Calculated properties

According to r²SCAN+rVV10, Rb2NiAs2 (space group Cmcm) has an electron effective mass of 0.38 m₀.

According to r²SCAN+rVV10, KSnVSe4 (space group Pm) has an electron effective mass of 1.10 m₀.